Calculated properties

With r2SCAN+D3(BJ), we obtain for the (001) face of orthorhombic GaAl2PAs2 (Immm) (11.3 Å slab) an electronic density of states near the Fermi level (within about 0.2 eV) of 0.239 states/eV per atom.
Calculations on the (101) face of tetragonal La5PtZn4 (P4/mmm) (14.5 Å slab) with DFT (r2SCAN) yield an electronic density of states near the Fermi level (within about 0.2 eV) of 0.965 states/eV per atom.
Calculations on the (010) face of monoclinic Y3Cu4Zn2 (C2/m) (4.3 Å slab) with DFT (PBEsol) yield an electronic density of states near the Fermi level (within about 0.2 eV) of 0.694 states/eV per atom.
Calculations on the (100) face of tetragonal MoNi2Si2 (P4/mbm) (10.1 Å slab) with DFT (r2SCAN) yield an electronic density of states near the Fermi level (within about 0.2 eV) of 0.569 states/eV per atom.
Calculations on the (010) face of monoclinic CaLaO4 (Cm) (4.0 Å slab) with AM05 yield an electronic density of states near the Fermi level (within about 0.2 eV) of 1.050 states/eV per atom.
Calculations on the (100) face of CrB-type NbB (4.9 Å slab) with hybrid DFT (HSE06) yield an electronic density of states near the Fermi level (within about 0.2 eV) of 0.424 states/eV per atom.
Calculations on the (001) surface of Zr6Zn5In (Immm) (19.6 Å film) with DFT (PBEsol) yield an electronic density of states near the Fermi level (within about 0.2 eV) of 0.844 states/eV per atom.
With DFT (r2SCAN), we obtain for the (100) face of tetragonal ScNi2B2C (I4/mmm) (5.0 Å slab) an electronic density of states near the Fermi level (within about 0.2 eV) of 0.614 states/eV per atom.
With hybrid DFT (HSE06), we obtain for the (100) face of monoclinic Ta5Mo (C2/m) (14.7 Å slab) an electronic density of states near the Fermi level (within about 0.2 eV) of 0.645 states/eV per atom.
With DFT-LDA, we obtain for the (010) face of orthorhombic TiV2C2 (Immm) (8.0 Å slab) an electronic density of states near the Fermi level (within about 0.2 eV) of 0.586 states/eV per atom.
Calculations on the (110) face of tetragonal Ti5NbCo4 (P4/mmm) (8.3 Å slab) with DFT (PBEsol) yield an electronic density of states near the Fermi level (within about 0.2 eV) of 0.923 states/eV per atom, a spin polarization near E_F of 6.12 % and a maximum spin magnetic moment on a single atom of 0.309 Bohr magnetons.
With DFT (PBEsol), we obtain for a (001) film of Sr2TcO4 (about 13 Å thick) an electronic density of states near the Fermi level (within about 0.2 eV) of 0.334 states/eV per atom.
Calculations on the (010) surface of Mn6Co5Ga (Cmmm) (18.1 Å film) with DFT (PBEsol) yield an electronic density of states near the Fermi level (within about 0.2 eV) of 0.895 states/eV per atom, a spin polarization near E_F of 43.46 % and a maximum spin magnetic moment on a single atom of 3.257 Bohr magnetons.
Calculations on the (001) surface of CoNiSi (Pnma) (7.0 Å film) with DFT (r2SCAN) yield an electronic density of states near the Fermi level (within about 0.2 eV) of 0.713 states/eV per atom.
Calculations on the (110) face of tetragonal RuIr5Ga4 (P4/mmm) (8.0 Å slab) with hybrid DFT (HSE06) yield an electronic density of states near the Fermi level (within about 0.2 eV) of 0.406 states/eV per atom.
Calculations on the (100) face of tetragonal Ti2Ni (I4/mcm) (11.9 Å slab) with DFT (r2SCAN) yield an electronic density of states near the Fermi level (within about 0.2 eV) of 1.457 states/eV per atom.